First-principles data

* double perovskite EuO6SbSr2: DFT (r2SCAN) shear modulus 65 GPa, Young's modulus 169 GPa
* Ba3Hf2O7 [I4/mmm, No. 139]: r2SCAN+rVV10 magnetic moment 0.00 μB per atom
* breathing pyrochlore Cr4InLiS8: r2SCAN, with HSE06's ε∞ highest vibration at Γ, with the longitudinal shift 404 cm⁻¹, largest principal refractive index 2.66
* B2 CoGa [Pm-3m, No. 221]: OFR2 density 9.29 g/cm³, states at Fermi level 0.31 per eV per atom
* CuV2O6 (copper metavanadate) [P-1, No. 2], gap: HSE06, wavelength: 193, thickness: 500: r2SCAN with independent particles and HSE06's gap spread of the onset of absorption between polarisations 0.12 eV, absorption coefficient at 193 nm 75.82 per μm, limiting solar efficiency of a film 500 nm thick 0.2 %, electronic permittivity by independent particles 4.36, Abbe number 21.3
* MgAl2O4 (magnesium aluminate) [R3m, No. 160]: an optimally tuned hybrid (PBE-based) calculated excess of the least direct gap over the band gap, by the optimally tuned hybrid 0.00 eV, tuned share of exact exchange at short range 36.2 %, spread of the Wannier function that it's tuned on 0.81 Å²
* 1T-titanium ditelluride [P-3m1, No. 164]: r2SCAN+D4 shear modulus 18 GPa, Young's modulus 45 GPa
* La(IO3)3 [Cc]: r2SCAN, of the electrons alone, at long wavelengths birefringence 0.090, refractive index 1.992
* Mg3O12Si4 [Cc, No. 9]: a photodiode's simulation (drift-diffusion, with HSE06's gap and AMSET on r2SCAN's bands) photodiode bandwidth 0.05 GHz, bandwidth-efficiency product 0.05 GHz, saturation current density 4.9 A/cm², quantum efficiency at 193 nm 100 %
* Al4Mn3O12Y [Im-3, No. 204]: r2SCAN+U formation energy -2.98 eV per atom
* O4SnZr [P2/c, No. 13]: DFT (r2SCAN) bulk modulus 183 GPa
* ordered TbGe0.25Si0.75 [Pmm2, No. 25]: Meep, on r2SCAN wire-grid extinction ratio at 365 nm 33.1 dB, wire-grid transmittance at 365 nm 64 %
* MgZn2Te3 [Cc]: r2SCAN+rVV10 density 4.99 g/cm³, energy above competing phases 15 meV/atom, cohesive energy 2.80 eV/atom
* monoclinic Cu2S3Si: an independent-particle absorption spectrum (r2SCAN, shifted to HSE06's gap) long-wave birefringence by independent particles 0.040, spread of the onset of absorption between polarisations 0.17 eV, long-wave refractive index by independent particles 2.68, electronic permittivity by independent particles 7.16, calculated height of the onset of absorption above the band gap 0.11 eV
* La3SSb2 [P-3m1, No. 164]: r2SCAN+rVV10, with independent particles film's extinction coefficient k at 248 nm 1.70, film's refractive index n at 248 nm 2.28
* Fe2Ir [I4/mmm], (105) surface: DFT (r2SCAN) surface energy 2.66 J/m²
* CaCu3Zn2 [P6/mmm]: DFT (r2SCAN) bulk modulus 91 GPa
* CdGeAsP [I212121], temperature: 300, mass of: Cd, mass: 200.6: Boltzmann equation in r2SCAN, with Cd's mass set to 200.6 mean lattice thermal conductivity at 300 K by the Boltzmann equation in r2SCAN, with one element's mass changed 6.35 W/(m K), lattice thermal conductivity in its best direction at 300 K by the Boltzmann equation in r2SCAN, with one element's mass changed 6.63 W/(m K), lattice thermal conductivity in its worst direction at 300 K by the Boltzmann equation in r2SCAN, with one element's mass changed 5.92 W/(m K), ratio of the best direction's lattice thermal conductivity to the worst's at 300 K by the Boltzmann equation in r2SCAN, with one element's mass changed 1.12, mean lattice thermal conductivity with one isotope of each element at 300 K by the Boltzmann equation in r2SCAN, with one element's mass changed 6.51 W/(m K), mean width of the phonons, as a share of their frequency, at 300 K by the Boltzmann equation in r2SCAN, with one element's mass changed 0.91 %
* AgInTe4Zn2 [I-42m, No. 121]: DFT (r2SCAN) lattice thermal conductivity in its best direction at 300 K by the Boltzmann equation in r2SCAN 3.87 W/(m K)
* stannite Cu2GeHgTe4: HSE06 with spin-orbit coupling band gap with spin-orbit coupling in HSE06 0.18 eV, split-off energy of the valence edge in HSE06 0.741 eV, spin splitting at the valence edge in HSE06 8 meV, spin splitting at the conduction edge in HSE06 8 meV, linear coefficient of the conduction edge's spin splitting in HSE06 1.04 eV Å, share of Rashba's pattern in the conduction edge's spins in HSE06 0.00 %
* τ-B6Co21Nb2: DFT (r2SCAN) magnetic moment 0.86 μB per atom
* Ag4(SO4)Te [P213]: an optimally tuned hybrid (PBE-based, with a spin-orbit correction) calculated excess of the least direct gap over the band gap, by the optimally tuned hybrid 0.07 eV
* Y6N5 [C2/m], gap: HSE06: an index that was given by hand (remark: with an index that was given by hand) mask's difference in best focus between two pitches 6.5 nm, thickness for an optical density of 3 at 193 nm 96 nm, contrast of the mask's dense lines 99.0 %, film's refractive index n at 193 nm 1.55, film's extinction coefficient k at 193 nm 1.13
* CrB-type strontium monosilicide: DFT (r2SCAN) shear modulus 34 GPa, Young's modulus 82 GPa
* CuInMg2S4 [I-42m, No. 121]: Boltzmann equation in r2SCAN share of the lattice thermal conductivity that is tunnelling between modes at 300 K by the Boltzmann equation in r2SCAN 2.16 %, ratio of the best direction's lattice thermal conductivity to the worst's at 300 K by the Boltzmann equation in r2SCAN 1.32, lattice thermal conductivity in its worst direction at 300 K by the Boltzmann equation in r2SCAN 6.74 W/(m K), mean width of the phonons, as a share of their frequency, at 300 K by the Boltzmann equation in r2SCAN 2.39 %, mean lattice thermal conductivity in r2SCAN at 300 K 8.2 W/(m K)
* O6VY3 [Cmc2_1, No. 36]: hybrid DFT (HSE06) calculated band gap 3.08 eV
* O2SrY2 [I4/mmm, No. 139]: r2SCAN+rVV10 least plasma energy over polarisations 0.57 eV, ratio of the second-greatest to the greatest of the three principal plasma energies 1, share of sunlight that a flat surface absorbs 56 %, transmittance of daylight through a film 10 nm thick 67 %, plasmonic quality −ε1/ε2 at 1550 nm 0.84, reflectance at 1550 nm 59 %
* BiTe7Y4 [P-4m2, No. 115], (111) face: r2SCAN+rVV10 surface energy 0.51 J/m²
* chalcopyrite CdSiAs2 [I-42d], (103) surface: DFT (r2SCAN) surface energy 0.76 J/m²
* Zr4AsTe5 [C2/m]: DFT (r2SCAN) formation energy -1.10 eV per atom
* BCuNi2 [Cmcm, No. 63]: DFT (r2SCAN) magnetic moment 0.00 μB per atom
* Tl2CuBr4 [P4/mmm]: DFT (r2SCAN) formation energy -0.73 eV per atom